DFT results

According to r2SCAN, Mo8Nb12Sc2Pd7Se8S32 (R3m) has a crystal density of 5.57 g/cm³, a cohesive energy per atom of 5.02 eV per atom and a density of states at the Fermi level of 0.271 per eV per atom.
According to r²SCAN+U, LiNbO3-type MgTiO3 (R3c) has a magnetization M of 0.00 μ_B/atom.
At the PBEsol level, yttrium iron silicide (YFe11Si) (P4/nmm) shows a G-modulus of 87 GPa and a Young's modulus E of 219 GPa.
According to the study of a defect (r²SCAN+rVV10, against HSE06's band edges), the hydrogen interstitial in chalcopyrite SnMgAs2 has a defect formation enthalpy at mid-gap E_F under the growth conditions most favourable to the defect of 1.44 eV.
At the r²SCAN+rVV10 level, a (010) slab of zinc titanium tin nitride (Zn2TiSnN4) (Pmn2_1) shows an ionization potential (IP) of 5.87 eV.
According to HSE06, CdZnNH2F3 (Pmn2_1) has a mean atomic volume of 13.2 Å³ per atom.
At the r2SCAN level, a (110) slab of copper cadmium vanadium oxide (Cu5CdV2O12) (Pn-3) shows an E_surf of 0.77 J/m2.
According to r²SCAN+rVV10, KAu2 (P6/mmm) has a magnetization M of 0.00 μ_B/atom.
At the HSEsol level, Ca4Mg3Zn8OsC16O48 (R-3) shows a magnetization M of 0.00 μ_B/atom.
At the r2SCAN level, lithium metathioborate (I-42d) shows a mean atomic volume of 14.8 Å³ per atom.
According to DD-r²SCANH with spin-orbit coupling, 2H-molybdenum diselenide has an offset of the lowest direct gap above the band gap computed with DD-r²SCANH of 0.39 eV.
At the r2SCAN level, a (110) slab of AgRb2SbO4 (P4/mmm) shows an E_surf of 0.56 J/m2.
At the r²SCAN+rVV10 level, bismuth oxytelluride (I4/mmm) shows a bulk modulus B of 84 GPa.
According to r²SCAN+rVV10, a (201) slab of SnGe3Se8O24 (P2_1/c) (remark: perhaps lowered by a distortion) has an E_surf of 1.04 J/m2.
According to r²SCAN+U+rVV10, a (11-2) slab of magnesium vanadium oxide (MgV3O6) (P1) has an E_surf of 1.15 J/m2.
At the HSE06 level, Cd2Zn4N3H6F9 (P2_1) shows a magnetization M of 0.00 μ_B/atom.